Q: What does LAK ΔSCF on r2SCAN geometries give for an O atom (of a hydroxyl; neighbours Zn at 2.00 Å (which has 3 O), In at 2.20 Å (5 O), In at 2.36 Å (6 O); H at 0.966 Å; 0.97 Å from the defect) at interstitial H (charge -1; as a hydroxyl; nearest metals Zn at 2.4 Å, In at 2.7 Å, In at 2.8 Å, Zn at 2.9 Å and In at 2.9 Å) in low-density a-InGaZnO4 (ρ = 4.75 g/cm³) (remark: a learned potential made the glass; metals trap two of the electrons, and in HSE06 such forms are almost never as stable as charge +1; includes a lasting rearrangement of the glass; without the cell's charged background, about 0.2 eV higher per unit of positive charge)?
A: The core-level O 1s binding-energy shift (relative to its element's mean in the defect-free film) is 1.37 eV.

Q: What does PBEsol ΔSCF on HSE06 geometries give for an O atom (bonded to 3 Al at 1.83 to 1.90 Å; 2.6 Å from the defect's centre; 4.1 Å into the amorphous Al2O3 from the interface) at an O vacancy (charge 0; 5.8 Å into the amorphous Al2O3 from the interface) in a stack of Al2O3 on the cation-terminated (001) face of In0.5Ga0.5As (remark: atoms' shifts narrowly missed their lab check; one small model of the interface; the alloy is an ordered stand-in)?
A: The core-level O 1s binding-energy shift (relative to the same atom without the defect) is 0.00 eV, the initial-state part of the O 1s shift (relative to the same atom without the defect) is 0.10 eV and the final-state (screening) part of the O 1s shift (relative to the same atom without the defect) is -0.10 eV.

Task: estimate the LAK ΔSCF on r2SCAN geometries result for an O atom (of a hydroxyl; neighbours Zn at 1.97 Å (which has 4 O), Zn at 1.99 Å (5 O), Zn at 2.02 Å (3 O); H at 1.014 Å; 1.01 Å from the defect) at interstitial H (charge -1; as a hydroxyl; nearest metals Zn at 2.2 Å, Zn at 2.3 Å, Zn at 2.4 Å, Zn at 2.6 Å and In at 2.8 Å) in a-InZnO (In:Zn = 1:3) (remark: a learned potential made the glass; it may ionize in a larger cell; metals trap two of the electrons, and in HSE06 such forms are almost never as stable as charge +1; without the cell's charged background, about 0.2 eV higher per unit of positive charge).
Answer: core-level O 1s binding-energy shift (relative to its element's mean in the defect-free film) 0.78 eV

Task: estimate the LAK ΔSCF on r2SCAN geometries result for an O atom (neighbours In at 2.06 Å (which has 5 O), In at 2.16 Å (5 O), In at 2.32 Å (6 O); 2.36 Å from the defect) at an O vacancy (charge +2; the missing O was bonded to 4 In; nearest metals In at 2.1 Å, In at 2.2 Å, In at 2.4 Å, In at 2.8 Å and In at 3.6 Å) in a-InZnO (In:Zn = 5:1) (remark: not checked against measurements; a learned potential made the glass; without the cell's charged background, about 0.2 eV higher per unit of positive charge).
Answer: core-level O 1s binding-energy shift (relative to its element's mean in the defect-free film) -0.17 eV

Task: estimate the r2SCAN ΔSCF on r2SCAN+rVV10 geometries result for an O atom (in OH; bonded to H, and to Si of the surface; donating an H bond to O) of reacted H2O2 (split into 2 × OH (on Si)) on pristine (010) facet of Pnma NiSi (smallest lattice constant b) (adsorbed at an areal density of 0.89/nm²) (remark: not checked against measurements; the thin slab distorts; the surface is metastable, as it has a lower form; other products may be lower).
Answer: core-level O 1s binding-energy shift (relative to O bonded to H and O in gaseous H2O2, after adding the adsorbate-free surface's work function) -4.98 eV, initial-state part of the O 1s shift (relative to O bonded to H and O in gaseous H2O2, after adding the adsorbate-free surface's work function) -1.48 eV and final-state (screening) part of the O 1s shift (relative to O bonded to H and O in gaseous H2O2, after adding the adsorbate-free surface's work function) -3.50 eV

Q: What does r2SCAN ΔSCF on HSE06 geometries give for an O atom (bonded to 3 Al at 1.75 to 1.88 Å; 4.2 Å from the defect's centre; 5.3 Å into the amorphous Al2O3 from the interface) at interstitial H (charge +1; 5.1 Å into the amorphous Al2O3 from the interface) in a stack of a-Al2O3/a-SiO2 stack (remark: atoms' shifts narrowly missed their lab check; one small model of the interface; includes a wider rearrangement of the stack)?
A: The core-level O 1s binding-energy shift (relative to the same atom without the defect) is 0.41 eV.

Q: What does PBEsol ΔSCF on HSE06 geometries give for an O atom (bonded to 1 In at 2.08 Å and 2 Hf at 2.08 to 2.21 Å; 1.0 Å into the amorphous HfO2 from the interface) in a stack of amorphous HfO2 on amorphous InGaZn4O7 (remark: atoms' shifts narrowly missed their lab check; one small model of the interface; includes this model's interface dipole)?
A: The core-level O 1s binding-energy shift (relative to the mean line inside the amorphous InGaZn4O7) is -0.73 eV, the initial-state part of the O 1s shift (relative to the mean line inside the amorphous InGaZn4O7) is -0.90 eV and the final-state (screening) part of the O 1s shift (relative to the mean line inside the amorphous InGaZn4O7) is 0.17 eV.

Task: estimate the r2SCAN ΔSCF result for an O atom (bonded to 1 H at 0.97 Å, 1 Ti at 2.06 Å and 1 Zr at 2.12 Å; bonded to the added H; 1.9 Å into the monoclinic ZrO2(010) from the electrode's outer plane) at interstitial H (2.0 Å into the monoclinic ZrO2(010) from the electrode's outer plane) in a stack of (010)-oriented monoclinic ZrO2 between two (001)-oriented TiN electrodes with O added at an areal density of 5.5 nm⁻² (remark: atoms' shifts narrowly missed their lab check; one small model of the interface; the shift's zero is unsure by a few tenths of an eV).
Answer: core-level O 1s binding-energy shift (relative to the mean line 3 to 5.5 Å from the metal in the monoclinic ZrO2(010) without the defect) 1.21 eV

Q: What does LAK ΔSCF on r2SCAN geometries give for an O atom (neighbours Ga at 1.87 Å (which has 4 O), In at 2.15 Å (5 O), In at 2.17 Å (5 O); 2.83 Å from the defect) at an O vacancy holding one H (charge +1; as H on metal; the missing O was bonded to 1 In, 1 Ga and 2 Zn; nearest metals Zn at 2.0 Å, Zn at 2.0 Å, In at 2.5 Å, Ga at 2.9 Å and Ga at 3.2 Å) in amorphous In-Ga-Zn-O (In:Ga:Zn = 3:1:2) (remark: not checked against measurements; a learned potential made the glass; without the cell's charged background, about 0.2 eV higher per unit of positive charge)?
A: The core-level O 1s binding-energy shift (relative to its element's mean in the defect-free film) is 0.35 eV.

Task: estimate the HSE06 ΔSCF result for an O atom (bonded to 1 Si at 1.65 Å and 2 Hf at 2.09 to 2.12 Å; 2.4 Å from the defect's centre; 0.2 Å into the monoclinic HfO2 from the interface) at an O vacancy (charge 0; 2.6 Å into the monoclinic HfO2 from the interface) in a stack of monoclinic HfO2(001) on amorphous SiO2 (remark: atoms' shifts narrowly missed their lab check; one small model of the interface).
Answer: core-level O 1s binding-energy shift (relative to the same atom without the defect) 0.07 eV

Task: estimate the HSE06 ΔSCF on r2SCAN geometries result for a vacancy on the magnesium sublattice (VMg) in rocksalt magnesium oxide (charge -2, atom: O with 5 Mg at 1.98 to 2.05 Å, 2.2 Å from the defect) (remark: such values missed their lab check).
Answer: core-level O 1s binding-energy shift (relative to the perfect crystal) -1.46 eV

Q: What does PBEsol ΔSCF on HSE06 geometries give for an O atom (bonded to 2 Al at 1.69 to 1.72 Å with an angle of 130°; 0.9 Å into the amorphous Al2O3 from the interface) in a stack of Al2O3/Ge(001) (remark: atoms' shifts narrowly missed their lab check; one small model of the interface)?
A: The core-level O 1s binding-energy shift (relative to the mean line inside the amorphous Al2O3) is -1.74 eV, the initial-state part of the O 1s shift (relative to the mean line inside the amorphous Al2O3) is -1.24 eV and the final-state (screening) part of the O 1s shift (relative to the mean line inside the amorphous Al2O3) is -0.50 eV.

Q: What does HSE06 ΔSCF on r2SCAN geometries give for the complex formed by phosphorus on the silicon site and boron on the silicon site (PSi–BSi) in α-quartz silica (charge 0, atom: O with 1 P at 1.46 Å, 1.5 Å from the defect) (remark: such values missed their lab check)?
A: The core-level O 1s binding-energy shift (relative to the perfect crystal) is -1.34 eV.

Q: What does r2SCAN ΔSCF give for an O atom (neighbours Zn at 1.95 Å (which has 4 O), Ga at 1.99 Å (5 O), In at 2.10 Å (5 O)) in amorphous In-Ga-Zn-O (In:Ga:Zn = 4:2:3) (non-defective cell, melt-quench realization 2) (remark: not checked against measurements; a learned potential made the glass)?
A: The core-level O 1s binding-energy shift (relative to its element's mean in the defect-free film) is 0.11 eV.

Q: What does PBEsol ΔSCF on r2SCAN+rVV10 geometries give for an O atom (bonded to H and C, and to Ru of the surface) of intact adsorbed BuOH on adsorbate-free Ru (0001) facet (adsorbed at an areal density of 0.99/nm²) (remark: not checked against measurements)?
A: The core-level O 1s binding-energy shift (relative to O bonded to H and C in gaseous BuOH, after adding the adsorbate-free surface's work function) is -0.60 eV.

Q: What does HSE06 ΔSCF on r2SCAN geometries give for the complex formed by an interstitial hydrogen atom and zirconium on the aluminum site (H_i–Zr_Al) in sapphire (alumina) (charge 0, atom: O with 3 Al at 1.85 to 1.95 Å and 1 Zr at 2.02 Å, 2.0 Å from the defect) (remark: such values missed their lab check)?
A: The core-level O 1s binding-energy shift (relative to the perfect crystal) is -0.02 eV.

Q: What does PBEsol ΔSCF on r2SCAN+rVV10 geometries give for an O atom (bonded to C, and to Ru of the surface; one of 3 alike) of intact adsorbed dicobalt hexacarbonyl tert-butylacetylene on bare (110) face of RuAl (adsorbed at an areal density of 1.00/nm²) (remark: not checked against measurements; at best metastable, as a reacted form is lower)?
A: The core-level O 1s binding-energy shift (relative to O bonded to C in gaseous CCTBA, after adding the adsorbate-free surface's work function) is -3.79 eV.

Task: estimate the LAK ΔSCF on r2SCAN geometries result for an O atom (neighbours Zn at 1.95 Å (which has 4 O), In at 2.06 Å (5 O), In at 2.16 Å (5 O), In at 2.64 Å (6 O)) in amorphous In-Ga-Zn oxide (In:Ga:Zn = 2:1:2) (defect-free, quenched sample 4) (remark: not checked against measurements; a learned potential made the glass).
Answer: core-level O 1s binding-energy shift (relative to its element's mean in the defect-free film) 0.15 eV

Q: What does r2SCAN ΔSCF on HSE06 geometries give for an O atom (bonded to 2 Si at 1.61 to 1.66 Å with an angle of 145°; 3.6 Å from the defect's centre; 1.6 Å into the amorphous SiO2 from the interface at the C face (000-1) of 4H-SiC) at interstitial C (charge 0; 0.4 Å into the amorphous SiO2 from the interface at the C face (000-1) of 4H-SiC) in a stack of 4H-SiC/SiO2 heterostructure formed on the polar faces (model no. 3) (remark: atoms' shifts narrowly missed their lab check; one small model of the interface; a lower structure may be missing)?
A: The core-level O 1s binding-energy shift (relative to the mean line inside the amorphous SiO2 without the defect) is -1.26 eV.

Task: estimate the PBEsol ΔSCF on HSE06 geometries result for an O atom (bonded to 1 Al at 1.76 Å and 3 Hf at 1.98 to 2.77 Å; 2.2 Å from the defect's centre; 0.3 Å into the amorphous HfO2 from the interface) at an O vacancy (charge 0; 0.5 Å into the amorphous Al2O3 from the interface) in a stack of amorphous HfO2 on amorphous Al2O3 (remark: atoms' shifts narrowly missed their lab check; one small model of the interface).
Answer: core-level O 1s binding-energy shift (relative to the mean line inside the amorphous HfO2 without the defect) 0.54 eV, initial-state part of the O 1s shift (relative to the mean line inside the amorphous HfO2 without the defect) 0.24 eV and final-state (screening) part of the O 1s shift (relative to the mean line inside the amorphous HfO2 without the defect) 0.30 eV

Task: estimate the r2SCAN ΔSCF on HSE06 geometries result for an O atom (bonded to 2 Si at 1.61 to 1.62 Å with an angle of 136°; 2.1 Å from the defect's centre; 0.3 Å into the Si from the interface) at a regular Si-Si bond with added Cl (charge +1; 1.5 Å into the Si from the interface) in a stack of SiO2 on Si(001) (model 2) (remark: atoms' shifts narrowly missed their lab check; one small model of the interface; the named bond stays whole, and another breaks).
Answer: core-level O 1s binding-energy shift (relative to the same atom without the defect) 0.62 eV

Q: What does HSE06 ΔSCF on r2SCAN geometries give for an O atom (neighbours In at 2.10 Å (which has 5 O), In at 2.12 Å (6 O), In at 2.26 Å (6 O), In at 2.28 Å (5 O); 3.62 Å from the defect) at interstitial H (charge -1; as H on metal; nearest metals Zn at 1.7 Å, In at 2.1 Å, Ga at 2.2 Å, In at 3.2 Å and In at 3.7 Å) in amorphous In-Ga-Zn oxide (In:Ga:Zn = 4:1:1) (remark: not checked against measurements; a learned potential made the glass; usually not the lowest form at this charge; includes a lasting rearrangement of the glass; without the cell's charged background, about 0.2 eV higher per unit of positive charge)?
A: The core-level O 1s binding-energy shift (relative to its element's mean in the defect-free film) is 0.07 eV.

Task: estimate the r2SCAN ΔSCF result for an O atom (neighbours Ga at 1.83 Å (which has 4 O), In at 2.05 Å (5 O), In at 2.14 Å (6 O)) in amorphous In-Ga-Zn oxide (In:Ga:Zn = 3:2:1) (defect-free, quenched sample 1) (remark: not checked against measurements; a learned potential made the glass).
Answer: core-level O 1s binding-energy shift (relative to its element's mean in the defect-free film) 0.10 eV

Task: estimate the r2SCAN ΔSCF on r2SCAN+rVV10 geometries result for an O atom (bonded to Ru, and to 2 Ti of the surface) of intact adsorbed RuO4 on (111) face of TiN with a full O adlayer, one-third H-capped, occupying the positions of the missing next N layer (adsorbed at an areal density of 1.08/nm²) (remark: not checked against measurements; an idealized termination; partly dissociated, with a bond stretched by over 18%; a bond of the surface opens).
Answer: core-level O 1s binding-energy shift (relative to O bonded to Ru in gaseous RuO4, after adding the adsorbate-free surface's work function) -5.61 eV, initial-state part of the O 1s shift (relative to O bonded to Ru in gaseous RuO4, after adding the adsorbate-free surface's work function) -3.08 eV and final-state (screening) part of the O 1s shift (relative to O bonded to Ru in gaseous RuO4, after adding the adsorbate-free surface's work function) -2.53 eV

Task: estimate the r2SCAN ΔSCF result for an O atom (neighbours Zn at 1.95 Å (which has 4 O), Zn at 1.99 Å (4 O), Zn at 2.11 Å (5 O), In at 2.16 Å (6 O); 3.24 Å from the defect) at an O vacancy holding one H (charge +1; as H on metal; the missing O was bonded to 2 In and 2 Zn; nearest metals Zn at 2.2 Å, In at 2.2 Å, Zn at 2.6 Å, Zn at 2.6 Å and In at 2.7 Å) in amorphous In-Ga-Zn oxide (In:Ga:Zn = 5:1:6) (remark: not checked against measurements; a learned potential made the glass; without the cell's charged background, about 0.2 eV higher per unit of positive charge).
Answer: core-level O 1s binding-energy shift (relative to its element's mean in the defect-free film) 0.11 eV

Q: What does HSE06 ΔSCF on r2SCAN geometries give for an O atom (neighbours Zn at 1.92 Å (which has 4 O), Zn at 1.97 Å (4 O), Zn at 2.01 Å (4 O), In at 2.29 Å (6 O)) in amorphous In-Ga-Zn oxide (In:Ga:Zn = 1:1:2) (defect-free, quenched sample 6) (remark: not checked against measurements; a learned potential made the glass)?
A: The core-level O 1s binding-energy shift (relative to its element's mean in the defect-free film) is -0.15 eV.

Task: estimate the HSE06 ΔSCF on r2SCAN geometries result for the O atom (of those within 4 Å) whose 1s level changes most at interstitial H (charge -1) in a-InGaO (In:Ga = 2:1) (remark: not checked against measurements; a learned potential made the glass; without the cell's charged background, about 0.2 eV higher per unit of positive charge; some sites include a lasting rearrangement of the glass; most sites probably have a lower form).
Answer: core-level O 1s binding-energy shift (relative to its element's mean in the defect-free film, mean over 8 sites) -0.43 eV, core-level O 1s binding-energy shift (relative to its element's mean in the defect-free film, lowest of 8 sites) -0.91 eV and core-level O 1s binding-energy shift (relative to its element's mean in the defect-free film, highest of 8 sites) 0.07 eV

Q: What does PBEsol ΔSCF on HSE06 geometries give for an O atom (bonded to 3 Hf at 2.04 to 2.21 Å; 5.4 Å into the amorphous HfO2 from the interface) in a stack of a-La2O3/a-HfO2 stack (remark: atoms' shifts narrowly missed their lab check; one small model of the interface; includes this model's interface dipole)?
A: The core-level O 1s binding-energy shift (relative to the mean line inside the amorphous La2O3) is 0.97 eV, the initial-state part of the O 1s shift (relative to the mean line inside the amorphous La2O3) is 0.65 eV and the final-state (screening) part of the O 1s shift (relative to the mean line inside the amorphous La2O3) is 0.32 eV.

Task: estimate the r2SCAN ΔSCF result for an O atom (of a hydroxyl; neighbours Ga at 1.89 Å (which has 4 O), In at 2.28 Å (6 O); H at 0.971 Å; 0.97 Å from the defect) at an O vacancy holding two H (charge +2; as one H on metal and a hydroxyl; the missing O was bonded to 1 In and 2 Ga; nearest metals Ga at 1.8 Å, Ga at 1.9 Å, In at 2.4 Å, Ga at 3.4 Å and In at 3.8 Å) in amorphous In-Ga oxide (In:Ga = 1:1) (remark: a learned potential made the glass; without the cell's charged background, about 0.2 eV higher per unit of positive charge).
Answer: core-level O 1s binding-energy shift (relative to its element's mean in the defect-free film) 1.39 eV

Task: estimate the PBEsol ΔSCF on r2SCAN+rVV10 geometries result for an O atom (bonded to 3 Co of the surface; one of 3 alike) of reacted O3 (split into 3 × O (on Co)) on adsorbate-free Co (0001) facet (adsorbed at an areal density of 1.19/nm²) (remark: not checked against measurements; other products may be lower).
Answer: core-level O 1s binding-energy shift (relative to O bonded to O in gaseous O3, after adding the adsorbate-free surface's work function) -6.94 eV

Q: What does LAK ΔSCF on r2SCAN geometries give for an O atom (neighbours In at 2.07 Å (which has 6 O), In at 2.10 Å (6 O), In at 2.10 Å (5 O); 2.62 Å from the defect) at interstitial H (charge -1; as H on metal; nearest metals In at 1.8 Å, In at 2.1 Å, In at 3.1 Å, In at 3.5 Å and In at 3.7 Å) in a-InGaO (In:Ga = 3:1) (remark: not checked against measurements; a learned potential made the glass; usually not the lowest form at this charge; without the cell's charged background, about 0.2 eV higher per unit of positive charge)?
A: The core-level O 1s binding-energy shift (relative to its element's mean in the defect-free film) is -0.77 eV.

Task: estimate the r2SCAN ΔSCF on r2SCAN+rVV10 geometries result for an O atom (bonded to H and C, and to Ti of the surface) of intact adsorbed CF3COOH on pristine C54 TiSi2(001) (adsorbed at an areal density of 0.64/nm²) (remark: not checked against measurements; the thin slab distorts; the surface is metastable, as it has a lower form).
Answer: core-level O 1s binding-energy shift (relative to O bonded to H and C in gaseous CF3COOH, after adding the adsorbate-free surface's work function) -3.35 eV, initial-state part of the O 1s shift (relative to O bonded to H and C in gaseous CF3COOH, after adding the adsorbate-free surface's work function) -0.33 eV and final-state (screening) part of the O 1s shift (relative to O bonded to H and C in gaseous CF3COOH, after adding the adsorbate-free surface's work function) -3.02 eV